Calculations on NH₃* → NH₂* + H* on Ru(101̄5) at a TMM precoverage of 2.2 nm⁻² (1.35 nm² cell, tmm: trimethylenemethane) with harmonic transition-state theory on r²SCAN+rVV10//rev-vdW-DF2 (remark: the same calculation in rev-vdW-DF2 missed its lab check on clean surfaces' barriers; the layer rearranges into a lower form than its reference; the layer has a lower arrangement that the search missed; counts from the reactant's rearranged layer; the top may be too high, as its layer is in a higher form than the reactant's; the search may have missed a lower arrangement of the layer) yield a 200 °C forward rate constant, log10(k/s⁻¹) of 4.2, a 300 °C forward rate constant, log10(k/s⁻¹) of 5.7 and a 400 °C forward rate constant, log10(k/s⁻¹) of 6.8.